DFT results

## AgSb2Te4 (R-3m)
r2SCAN+rVV10 results
net magnetic moment μ: 0.0 μ_B/atom

## AlB2-type CrB2 (P6/mmm, #191), (10-11) surface plane
r²SCAN results
H adsorption energy (r2SCAN): -0.575 eV

## GaAsSe (Pbam, #55)
r2SCAN+rVV10 results
V/N: 24 Å^3/atom

## calcium-ferrite-type CaGa2O4 (Pnma, #62), (001) surface plane, atoms: as cut
band alignment in G0W0 (on r2SCAN's bands) results
G₀W₀ ionisation potential (IP): 9.65 eV
EA (G0W0): 3.86 eV